Calculated properties

## reaction Ir(C2H4)2(Cp)* → Ir(cyclo[CCHCHCHCH])(C2H4)2* + H* on Ir(211)
rev-vdW-DF2 results
remark: this method missed its lab check; the barrier may be far too high, as the path may not begin at the reactant's lowest pose; it probably has a faster way to split
transition-state energy relative to the gas-phase reactant: -3.82 eV

## unsupported 6-cation-layer ZrO2 (-111) slab cleaved from the monoclinic P21/c phase, 2 H2O on each face, 2 Y_Zr + 1 V_O per 44 Å² cell, dopants in the subsurface cation layer
PBEsol on r²SCAN+rVV10 geometries results
remark: not checked against measurements
dopant solution energy (bixbyite Y2O3 consumed, monoclinic ZrO2 formed): 0.425 eV per Y

## reaction TiCpCl3* → Ti(cyclo[CCHCHCHCH])Cl3* + H* on Al-terminated γ-TiAl(110) precovered with 7.3 Cl per nm², surface cell area 1.37 nm²
harmonic transition-state theory on optB88-vdW//rev-vdW-DF2 results
remark: the same calculation in rev-vdW-DF2 missed its lab check on clean surfaces' barriers; the surface itself rearranges; the layer rearranges into a lower form than its reference; counts from the reactant's rearranged layer; the top may be too high, as its layer is in a higher form than the reactant's; the search may have missed a lower arrangement of the layer; may include a further rebuilding of the surface; the layer is metastable; may be too fast, as any rise to the separated fragments isn't counted
base-10 logarithm of the forward reaction rate constant in s⁻¹ at 200 °C: -0.9
base-10 logarithm of the forward reaction rate constant in s⁻¹ at 300 °C: 1.4
base-10 logarithm of the forward reaction rate constant in s⁻¹ at 400 °C: 3.0

## isolated system of one neutral lanthanum atom and one neutral rhenium atom, lowest-energy state found, classical scattering from the repulsive branch, as a function of c.m. collision energy
scalar-relativistic CCSD(T) results
remark: not checked against measurements
σMT(E = 100 eV): 5.44 Å²

## gaseous Pt(N(CH3)2)(CH3)2Cp
ωB97X-D3(BJ) results
μ: 2.41 D

## reaction of water with Si(SiH3)3-Br (a cluster model for silicon previously etched with a halogen) that breaks the Si-Br bond in aqueous solution, associative mechanism, in pure water, 4 extra water molecules treated explicitly
LC-ωPBE-D3(BJ)/SMD//B3LYP-D4 results
remark: this method missed its lab check
Gibbs free energy of association of the separated reactants into the reactant complex at 25 °C: 26.6 kJ mol⁻¹
free energy ΔG of the reaction intermediate referenced to infinitely separated reactants (adduct, 25 °C): 13.9 kJ mol⁻¹
product-complex free energy at 25 °C, referenced to the free reactants: -5.7 kJ mol⁻¹

## hydroxylated alpha-Al2O3 (0001) carrying 15.3 × 10¹⁴ bridging OH/cm², those unreacted O-H bonds that were held in place (15 per cell) around the step O-H* + MoCl5 → O-MoCl4* + HCl, cell area 1.4 nm²
finite-field PBEsol results
remark: not checked against measurements; each bond is taken as a local mode
total IR intensity of their stretching modes before the reaction step (electric field normal to the surface): 85 km/mol

## AlH3Br* → AlH2Br* + H* step on Al-terminated D0₂₃-ZrAl3(110)
r²SCAN+rVV10//rev-vdW-DF2 results
remark: this method puts whole depositions too far uphill
reaction energy at infinite separation of the adsorbed species: -0.30 eV

## InP (F-43m) at a substitutional Ca doping level of 6.1×10²⁰ cm⁻³ (In-site dopant fraction x = 3.12%), ordered neutral dopants, r2SCAN+rVV10 lattice parameters of the pristine host, spin-orbit coupling neglected
DFT-r2SCAN results
remark: the same calculation in HSE06 missed its lab check
ΔEBM (pristine host, rigid-band model, equal hole density): 0.324 eV
rigid-band optical mass of the undoped host at the same hole density: 0.512 mₑ
unscreened plasma energy of the undoped host in the rigid-band approximation at the same hole concentration: 1.28 eV

## 3C-SiC (F-43m), P on Si's site next to a vacancy of Si, 3C polytype, charge 0, Cs symmetry, atom: the defect's P, with 4 C as neighbours
PBEsol at r²SCAN's lattice results
remark: the ground state's spin is unsure
highest local vibrational mode (LVM) frequency with only this atom allowed to move: 528 cm⁻¹

## In4/Ag(111), not reacted with the substrate
RPBE results
remark: the same calculation in r2SCAN+rVV10 missed its lab check; a larger cell may hold a lower, longer shape
energy of the non-flat (heaped or upright) geometry referenced to the flat-lying geometry: 0.45 eV

## the gas-phase oxidative addition Ir(Me-amd)(CO) + H2 → IrH2(Me-amd)(CO), Me-amd: N,N'-dimethylacetamidinate
ωB97X-D3(BJ) results
Hirshfeld charge of Ir in the first reactant: 0.06 e
H-H bond length (reacting bond, second reactant): 0.76 Å
Mayer bond order of the reacting H–H bond in the second reactant: 1.00